First-principles data

| Crystal | Space group | Method | Energy separation between the two highest valence bands [eV] |
|---|---|---|---|
| Rb6AlAs3 | P21/m | r2SCAN+rVV10 | 0.14 |
| rhombohedral SrUSn2S6 | No. 146 | r2SCAN+rVV10 | 0.31 |